Calculated properties

When a substitutional Ru impurity at the Sn site in rutile SnO2 (space group No. 136) is calculated with r2SCAN, the shortest Ru–O separation, defect charge +1 is 1.96 Å, the off-centre displacement of the Ru atom at charge +1 is 0.00 Å, the shortest Ru–O separation, defect charge 0 is 1.99 Å and the off-centre displacement of the Ru atom at charge 0 is 0.00 Å.
We ran HSE06 on r2SCAN+rVV10 geometries on the polar Pca2₁ phase of HfO2 with 6.25 cat.% Ti ((001) film at -1% biaxial strain, one quasi-random Hf30Ti2O64 cell) (remark: not checked against measurements) and found that its computed band gap Eg (counting any defect levels) is 4.70 eV.
When gaseous MnOF (name: fluorooxomanganese) is calculated with B2GP-PLYP-D3(BJ)//ωB97X-D3(BJ) (remark: not checked against measurements), the vertical IP is 10.83 eV, the adiabatic ionisation potential (AIP) is 10.69 eV, the electron affinity at the fixed neutral geometry is 2.41 eV, the electron affinity (adiabatic) is 2.51 eV and the vertical detachment energy of the anion is 2.72 eV.
When Al(CH3CH(CH2)CH3)3I* → Al(CH3CH(CH2)CH3)3* + I* on the Al/Sc-terminated Al3Sc(111) surface is calculated with harmonic transition-state theory on rev-vdW-DF2 (remark: this method missed its lab check on barriers; an adsorbate has partly split), the log10 of the forward rate coefficient in s⁻¹ at 200 °C is 10.6, the log10 of the forward rate coefficient in s⁻¹ at 300 °C is 11.0 and the log10 of the forward rate coefficient in s⁻¹ at 400 °C is 11.2.
We ran r2SCAN on a Zn atom (bonded to 4 O; to 5 O without the defect; 2.47 Å from the defect) at an O vacancy holding one H (charge +1; as H on metal; the missing O was bonded to 2 Ga and 2 Zn; nearest metals Ga at 1.9 Å, Zn at 2.1 Å, Zn at 2.5 Å, Ga at 3.0 Å and Zn at 3.1 Å) in amorphous oxide with a metal composition of In:Ga:Zn = 1:3:6 (remark: not checked against measurements; a learned potential made the glass; without the cell's charged background, about 0.2 eV higher per unit of positive charge; with the core hole its sign may differ) and found that its initial-state chemical shift of the Zn 1s binding energy from its mean in the defect-free film is -0.13 eV and its initial-state contribution to the Zn 1s binding energy shift, referenced to the same atom with no defect present is 0.23 eV.
We ran r2SCAN+rVV10 on hydroxylated MgO(111) with 9.8 of its 13.1 bridging OH groups per nm² replaced by Cl (0.92 nm² cell) (remark: a rebuilt layer, which a real surface needn't reach; this coverage is unstable against its neighbours, or a lower structure was missed) and found that its no. of broken back bonds (whole cell) is 6.
When the reaction Hf* + 4 F* + 3 Zn(C2H5)2(g) → Hf vacancy + HfF(C2H5)3(g) + 3 ZnF(C2H5)(g) at a top Hf atom (originally bonded to 5 F and 1 O) on amorphous HfO2 with 6.7 F per nm² (1.19 nm² cell) is calculated with HSE06-D3(BJ)//r2SCAN+rVV10 (remark: r2SCAN+rVV10 missed its lab check on which materials etch; one patch of a glass that a learned potential made; the surface is metastable, as it has a lower form), the overall reaction energy, normalized per atom removed is 7.46 eV.
When ion-pair dissociation of gaseous Ge(NH2) into Ge⁺ and NH2⁻ by electron impact is calculated with PBE0-D3(BJ)//ωB97X-D3(BJ) (remark: not checked against measurements), the thermochemical threshold Eth(0 K) is 10.89 eV.